PBE run on MgY4ScFe2 [R-3m], on the lattice of MgY4ScOs2 finished: total magnetic moment per atom = 0.23 μB/atom
LDA run on TiMoN2 [P-6m2], +1.6% biaxial strain parallel to (0001), zero out-of-plane strain finished: density of states N(E) averaged over approximately E_F ± 0.2 eV = 0.383 states/eV per atom, mean magnitude of the group velocity on the Fermi surface = 2.052 10⁵ m/s, elastic strain energy = 12.81 meV/atom, average of the two in-plane principal stresses (tension taken as positive) = 12.86 GPa
PET-MAD-S 1.6 (machine-learned potential) run on marcasite-type RuSb2 [Pnnm] finished: bulk modulus B = 117 GPa
PBEsol run on RuIr [P4/mmm], ε_biax = +0.75% in the (001) plane (remark: without LO-TO splitting) finished: maximum zone-center phonon frequency (no LO-TO splitting) = 176 cm^-1
GLLB-SC run on In3AlGa2Se6, atomically thin sheet finished: hole effective mass (harmonic mean over directions) = 0.358 m_e
PBE run on theta-TaN, ε_biax = +1% in the (0001) plane finished: density of states N(E) averaged over approximately E_F ± 0.2 eV = 0.035 states/eV per atom
mBJ run on Mg3ZnS2Se2 [P3m1], in the unit cell of Cd3ZnS2Se2 finished: m_e* = 0.31 m_e
MACE-MPA-0 (machine-learned potential) run on MgCd2HgSe4 [Pmm2] finished: wavenumber of the lowest-lying optical phonon at the Brillouin zone centre (negative if imaginary) = 25.85 cm^-1
PET-OMat-S (machine-learned potential) run on CuPt-ordered GaAs0.5Sb0.5 [R3m], +2.4% biaxial strain parallel to (11-20), zero out-of-plane strain finished: elastic strain energy = 11.40 meV/atom, average of the two in-plane principal stresses (tension taken as positive) = 2.638 GPa
PET-OMAD-S+D3(BJ) (machine-learned potential) run on Bi2Te3 [R-3m], ε_biax = +0.8% in the (0001) plane finished: wavenumber of the lowest-lying optical phonon at the Brillouin zone centre (negative if imaginary) = 46.49 cm^-1
PW91 run on BaSrZr2O6 [Fm-3m] finished: calculated lowest direct band-gap energy E_dir = 3.139 eV
PBEsol run on Si3C5 [P-43m] finished: average volume per atom = 9.1 Å^3/atom
rev-vdW-DF2 run on Ge4SSe2Te [Pm] finished: ΔH_f = -0.22 eV/atom
LDA run on InP finished: calculated lowest direct band-gap energy E_dir = 0.587 eV; vs measured: band gap = 1.3 eV (sphalerite)
PET-MAD-S 1.6 (machine-learned potential) run on L10 TiGa, ε_biax = +2.4% in the (001) plane finished: wavenumber of the lowest-lying optical phonon at the Brillouin zone centre (negative if imaginary) = 196.6 cm^-1
PBEsol run on Ge4NH4Cl, atomically thin sheet finished: z_max − z_min of the atomic positions = 4.121 angstrom, unit cell dimension a = 4.742 angstrom, lattice parameter b = 6.797 angstrom, ⟨d_NN⟩ (H site, 2-fold coordination) = 1.776 angstrom